At the MACE-MPA-0 (machine-learned potential) level, monoclinic ordered Bi$_{2}$S$_{1.5}$Te$_{1.5}$ [#8] shows a shear modulus (Hill average) of 9.61 GPa, a Young's modulus (Hill average) of 24.62 GPa, a Poisson's ratio (Hill average) of 0.281, a longitudinal speed of sound in a polycrystal of 2.157 km/s, a transverse speed of sound in a polycrystal of 1.191 km/s and an elastic Debye temperature of 124.2 K.